First-principles data

According to r²SCAN + spin-orbit coupling, Pb7SnTe8 [No. 225] (remark: The undoped crystal's own electrons and holes change the coefficient by 10 μV/K or more up to 10¹⁹ per cm³ at 300 K, up to 10¹⁹ at 600 K and up to 10²⁰ at 900 K, and the second set's often at heavier doping and lower temperature too. Those values, of which some even have their sign reversed, hang on the overlap, and on giving electrons and holes the same relaxation time. r2SCAN can close a real gap. HSE06 gives these bands no gap) has an undoped Seebeck coefficient at 300 K in the density-of-states scattering model of -22 uV/K. At the HSE06 + spin-orbit coupling level, BaHfS3 (barium hafnium sulfide) [No. 62] shows an undoped Seebeck coefficient at 900 K in the density-of-states scattering model of -1007 uV/K. According to r²SCAN + spin-orbit coupling, Ag3CsSe2 [No. 12] (remark: The undoped crystal's own electrons and holes change the coefficient by 10 μV/K or more up to 10¹⁸ per cm³ at 600 K and up to 10¹⁹ at 900 K, and the second set's often at heavier doping and lower temperature too. Those values hang on the gap, and on giving electrons and holes the same relaxation time. r2SCAN usually makes a gap too narrow. HSE06 gives these bands a gap of 0.94 eV) has an undoped Seebeck coefficient at 300 K in the density-of-states scattering model of -819 uV/K, an undoped Seebeck coefficient at 600 K in the density-of-states scattering model of -410 uV/K and an undoped Seebeck coefficient at 900 K in the density-of-states scattering model of -274 uV/K. According to HSE06 + spin-orbit coupling, CaCuN [No. 131] has an undoped Seebeck coefficient at 900 K in the density-of-states scattering model of -785 uV/K. At the r²SCAN + spin-orbit coupling level, La2AgCuO2S2 [P-4m2] shows an undoped Seebeck coefficient at 900 K in the density-of-states scattering model of -1006 uV/K. At the HSE06 + spin-orbit coupling level, AgBaSScSe2 [No. 63] shows an undoped Seebeck coefficient at 900 K in the density-of-states scattering model of -9 uV/K. According to HSE06 + spin-orbit coupling, Al4C4Si [No. 186] has an undoped Seebeck coefficient at 900 K in the density-of-states scattering model of -1056 uV/K. At the HSE06 + spin-orbit coupling level, ordered SnTe0.2S0.8 [No. 12] shows an undoped Seebeck coefficient at 300 K in the density-of-states scattering model of 20 uV/K and an undoped Seebeck coefficient at 600 K in the density-of-states scattering model of 29 uV/K. At the r²SCAN + spin-orbit coupling level, As4Ba2Ga2Sr [No. 12] (remark: The undoped crystal's own electrons and holes change the coefficient by 10 μV/K or more up to 10¹⁸ per cm³ at 300 K, up to 10¹⁹ at 600 K and up to 10²⁰ at 900 K, and the second set's often at heavier doping and lower temperature too. Those values hang on the gap, and on giving electrons and holes the same relaxation time. r2SCAN usually makes a gap too narrow. HSE06 gives these bands a gap of 0.44 eV) shows an undoped Seebeck coefficient at 300 K in the density-of-states scattering model of -218 uV/K, an undoped Seebeck coefficient at 600 K in the density-of-states scattering model of -137 uV/K and an undoped Seebeck coefficient at 900 K in the density-of-states scattering model of -132 uV/K.